Computed values

formula	space group	case	functional	mean phonon thermal conductivity for 50 nm grains at 300 K from the Boltzmann transport equation with a machine-learned interatomic potential and a modified mass for one atomic species [W/(m·K)]
HgAs2O6	No. 162	temperature: 300, grain: 50, mass of: Hg, mass: 24.0	Boltzmann equation in PET-MAD, on a structure that the potential relaxed and DFT didn't, with Hg's mass set to 24	8.07
ordered Hg0.5Cd0.5S	No. 122	temperature: 300, grain: 50, mass of: Hg, mass: 112.4	Boltzmann equation in PET-MAD, on a structure that the potential relaxed and DFT didn't, with Hg's mass set to 112.4	0.75
cadmium tin diarsenide (CdSnAs2)	No. 122	temperature: 300, grain: 50, mass of: Sn, mass: 72.6	Boltzmann equation in PET-MAD, on a structure that the potential relaxed and DFT didn't, with Sn's mass set to 72.6	2.35
UVB2O6	R-3	temperature: 300, grain: 50, mass of: U, mass: 175.0	Boltzmann equation in PET-OMat, on a structure that the potential relaxed and DFT didn't, with U's mass set to 175	4.31